DFT results

r²SCAN on r²SCAN+rVV10 geometries predicts that a Ru atom (in O2Ru; bonded to 2 O, and to 2 Ru of the surface) of reacted RuO4 (split into O2Ru (on Ru) and 2 × O (on Ru)) on bare Ru(0001) (coverage 0.99 per nm²) (remark: other products may be lower) has a Bader charge on Ru in the ground state of 1.08 e, a final-state partial charge on Ru from Bader analysis, including the charge of the core hole of 0.70 e and a Bader electrons gained by the adsorbate upon core-hole creation (overestimates the charge transfer) of 1.16.
r²SCAN on r²SCAN+rVV10 geometries gives a surface Ru atom (bonded to 6 Al and 4 Ru, and to N of the adsorbate; 0.2 Å above the adsorbate-free surface's top heavy atom) beside reacted SiMe3(NHSiMe3) (split into C5H16NSi2 (on Ru) and CH3 (on Ru)) on clean (110) surface of RuAl (coverage 1.00 per nm²) (remark: other products may be lower) a Bader charge on Ru in the ground state of -1.53 e and a final-state partial charge on Ru from Bader analysis, including the charge of the core hole of -1.39 e.